r2SCAN+rVV10 gives BaAu2GeSe4 [C222_1, orthorhombic] (temperature: 300) a highest principal lattice thermal conductivity (LTC) at 300 K from an r2SCAN phonon BTE calculation of 1.32 W/(m·K), an isotopically pure average lattice thermal conductivity at 300 K (r2SCAN, BTE) of 0.86 W/(m·K), a four-phonon scattering fraction for heat-carrying modes at 300 K from the Boltzmann transport equation with r2SCAN of 10.7 %, a κ-weighted median phonon MFP (r2SCAN, BTE, 300 K) of 18.3 nm, a κL along a at 300 K (BTE, r2SCAN) of 1.32 W/(m·K) and a lattice contribution to the thermal conductivity along b at 300 K (Boltzmann transport, r2SCAN meta-GGA) of 0.61 W/(m·K).

r2SCAN+rVV10 predicts that Mg3Te2Se [Cmc21] (temperature: 300) has a highest principal lattice thermal conductivity (LTC) at 300 K from an r2SCAN phonon BTE calculation of 8.76 W/(m·K), an isotopically pure average lattice thermal conductivity at 300 K (r2SCAN, BTE) of 7.98 W/(m·K), a four-phonon scattering fraction for heat-carrying modes at 300 K from the Boltzmann transport equation with r2SCAN of 15.1 %, a κ-weighted median phonon MFP (r2SCAN, BTE, 300 K) of 103.8 nm, a κL along a at 300 K (BTE, r2SCAN) of 6.96 W/(m·K) and a lattice contribution to the thermal conductivity along b at 300 K (Boltzmann transport, r2SCAN meta-GGA) of 7.32 W/(m·K).

r2SCAN predicts that alpha-cristobalite GeO2 has a highest principal lattice thermal conductivity (LTC) at 300 K from an r2SCAN phonon BTE calculation of 8.81 W/(m·K).

r2SCAN+rVV10 predicts that MgZn2As2 [P-3m1] (temperature: 300) has a highest principal lattice thermal conductivity (LTC) at 300 K from an r2SCAN phonon BTE calculation of 3.18 W/(m·K), an isotopically pure average lattice thermal conductivity at 300 K (r2SCAN, BTE) of 2.84 W/(m·K), a four-phonon scattering fraction for heat-carrying modes at 300 K from the Boltzmann transport equation with r2SCAN of 11.1 %, a κ-weighted median phonon MFP (r2SCAN, BTE, 300 K) of 14.5 nm, a κL along a at 300 K (BTE, r2SCAN) of 3.18 W/(m·K) and a lattice contribution to the thermal conductivity along b at 300 K (Boltzmann transport, r2SCAN meta-GGA) of 3.18 W/(m·K).

r2SCAN gives Ga3AlN4 [Pm] a highest principal lattice thermal conductivity (LTC) at 300 K from an r2SCAN phonon BTE calculation of 164.84 W/(m·K) and a r2SCAN gain in phonon thermal conductivity at 300 K with all elements monoisotopic of 7.8 %.

r2SCAN predicts that Cd3BeS4 [I-42m, tetragonal] has a highest principal lattice thermal conductivity (LTC) at 300 K from an r2SCAN phonon BTE calculation of 6.66 W/(m·K).

r2SCAN gives CaAl2P2 [P6_3/mmc, hexagonal] a highest principal lattice thermal conductivity (LTC) at 300 K from an r2SCAN phonon BTE calculation of 18.48 W/(m·K).

r2SCAN gives Cu2MgSnS4 [I-42m, tetragonal] a highest principal lattice thermal conductivity (LTC) at 300 K from an r2SCAN phonon BTE calculation of 5.94 W/(m·K).

r2SCAN+rVV10 gives Li2CdSnS4 [I-42m] a highest principal lattice thermal conductivity (LTC) at 300 K from an r2SCAN phonon BTE calculation of 8.73 W/(m·K).

r2SCAN predicts that In2O(PO4) [P-1, triclinic] has a highest principal lattice thermal conductivity (LTC) at 300 K from an r2SCAN phonon BTE calculation of 4.92 W/(m·K).

r2SCAN+rVV10 predicts that InAsSe [Pnma, orthorhombic] has a highest principal lattice thermal conductivity (LTC) at 300 K from an r2SCAN phonon BTE calculation of 10.78 W/(m·K).

r2SCAN predicts that wurtsalt ZnZrN2 has a highest principal lattice thermal conductivity (LTC) at 300 K from an r2SCAN phonon BTE calculation of 8.28 W/(m·K).